{"compound": "bare Cu(111)", "system": "surface Cu atom (bonded to 9 Cu, and to C of the adsorbate; 0.1 Å above the adsorbate-free surface's top heavy atom; one of 3 alike) beside the adsorbed product of the step AlMe3 → AlMe2* + Me*, coverage 1.14 per nm²", "method": "RPBE ΔSCF on r2SCAN+rVV10 geometries", "remark": "its lab check passed, but had no case like this; the product may have lower forms", "BE(Cu 2p3/2) relative to the Fermi edge with single-line experimental calibration [eV]": 932.64, "Cu 2p3/2 core-level shift with respect to the substrate line [eV]": -0.17}
{"compound": "pristine Cu₂O(111)", "system": "surface Cu atom (bonded to 2 O; 0.7 Å below the adsorbate-free surface's top heavy atom) beside reacted GaMe3 (split into C2H6Ga (on O) and CH3O (with O from the slab, with no bond to the surface)), coverage 0.81 × 10¹⁴ cm⁻²", "method": "PBEsol ΔSCF on r2SCAN+rVV10 geometries", "remark": "its lab check passed, but had no case like this; another termination may be more stable; the surface is metastable, as it has a lower form; includes a rearrangement of the slab; its calibration, in a metal, may not carry over; other products may be lower; less sure for a transition metal in a compound", "Cu 2p3/2 binding energy (referenced to the vacuum level of the adsorbate-free surface, calibrated to one measured line) [eV]": 937.62}